We ran DFT (PBEsol) on ordered In0.8Ga0.2P (R3m) and found that its electron effective mass m* is 0.06 m_0.
When a sheet of CuI (P4/nmm) (5 layers) is calculated with r2SCAN+D3(BJ), the cleavage energy is 0.3 J/m^2.
We ran DFT (r2SCAN) on the CuNa2O2(010) surface (Immm) (t_film = 9.1 Å) and found that its net magnetic moment μ is 0.2 μB per atom.
When rock-salt zirconium carbide is calculated with DFT (PBE), the ΔHf is -0.9 eV per atom. In the lab, ZrC (Fm-3m) shows a formation enthalpy of -47.7 kcal/mol (cubic).
We ran BLYP on ordered Sr0.5Ca0.5Fe2As2 (Cmmm) (remark: doubtful: it includes the strain energy of another functional's geometry) and found that its mixing enthalpy with respect to I4/mmm SrFe2As2 and I4/mmm CaFe2As2 is 6.903 meV atom⁻¹.
When PtPd3Sr2 (R-3m) is calculated with DFT (PBEsol), the electronic density of states near the Fermi level (within about 0.4 eV) is 0.493 states/eV per atom and the mixing enthalpy with respect to Fd-3m SrPt2 and Fd-3m SrPd2 is -4.694 meV atom⁻¹.
When the V_{Co}[0] defect in Co4ZrSc (F-43m) (24-atom supercell, referenced to the pure elements) is calculated with DFT (PBEsol), the defect formation enthalpy ΔHf is 2.4 eV.
We ran DFT (PBEsol) on the Sn_{Zr} defect in VZr2N3 (P-3m1) (doped with 12.5% tin) (remark: doubtful) and found that its unit-cell parameter a is 3.155 Å, its lattice parameter c is 7.534 Å, its average distance from the dopant site to its 6 nearest neighbors is 2.229 Å and its ΔV_atom/V_atom is 1.349 %.